Computed values

r2SCAN+U and PBEsol+U gives triclinic vanadium sulfide (V<sub>3</sub>S<sub>5</sub>) (space group P1) (remark: signs depend on the cell's orientation) a piezoelectric strain coefficient (d11) of 7.3 pC/N, a piezoelectric strain coefficient (d12) of 8.5 pC/N, a piezoelectric strain coefficient (d13) of -13.3 pC/N, a piezoelectric strain coefficient (d14) of 5.6 pC/N, a piezoelectric strain coefficient (d15) of -4.6 pC/N and a piezoelectric strain coefficient (d16) of -4.5 pC/N.